DFT results

Crystal; Symmetry; System; Theory; Average S–Ge bond length (3 bonds of the defect S, 64-site supercell, single k-point) [Å]; Total magnetic moment (spin contribution) [μB]
diamond-cubic Ge; Fd-3m; S on Ge's site next to Sb on Ge's site, at the measured lattice, charge +1, C3v symmetry; DFT (r2SCAN); 2.391; 0